Calculations on Ba6N2BiSb [P-6m2, #187] with PET-OMAD-S (machine-learned potential) yield a highest phonon frequency at q = 0 for the cell used in the calculation of 445.8 1/cm and a ΔH_mix relative to Ba3NSb (P63/mmc) and Ba3NBi (P63/mmc) of 1.067 meV atom⁻¹.